First-principles data

| crystal | symmetry | system | theory | result |
|---|---|---|---|---|
| Ge₂HgNiY | I4̄m2 | (001)-plane biaxial strain: +1.5% | r2SCAN-L | D(E) averaged from about 0.2 eV below to about 0.2 eV above EF 0.273 states/eV per atom; E_strain 3.354 meV per atom; mean biaxial stress (tension positive) 1.697 GPa |
| MoTaW₄ | P3̄m1 | - | BLYP | D(E) averaged from about 0.2 eV below to about 0.2 eV above EF 0.427 states/eV per atom |